Computed values

Q: What does DFT-HSE06 give for hydrogen interstitial (H_i) in low-density amorphous InGaZnO4, density 4.75 g/cc (168-atom cell, configuration 8) (remark: a learned potential made the glass; the activation energy is too high, to judge by measurements)?
A: The long-range migration barrier from the deepest site (charge +1) is 1.89 eV.